Computed values

## AsN7Pd4 (R3)
SCAN results
remark: doubtful: it includes the strain energy of another functional's geometry
energy of mixing from PdN2 and PdAs2 in the Pa-3 structure: 121.2 meV/atom

## ScIn2N3 (Immm)
SCAN+rVV10 results
electron effective mass: 0.15 electron masses

## MgAgBi (P4/nmm), (001) surface, 20.6 Å film
HSE06 results
density of states within about 0.2 eV of the Fermi level: 0.137 states/eV per atom

## wurtz-stannite AgCd2GaS4, Ti substituting for Ga (Ti_{Ga}), 1/4 substitution
HSE06 results
computed widest gap near the Fermi level: 1.530 eV
computed gap between filled and empty levels: 1.530 eV
net spin moment of the cell: 1 μB
largest spin moment on one atom: 0.833 μB
measured: undoped AgCd2GaS4 (orthorhombic, Pmn21): optical gap 2.15 eV (300 K)